| Formula | Space group | Theory | Volume per atom [Å³/atom] |
|---|---|---|---|
| cubic Au3BaSi | Pm-3m, #221 | r²SCAN | 24 |
| tetragonal Ru3Zr2Hf | P4/mmm, #123 | GGA-PBEsol | 17 |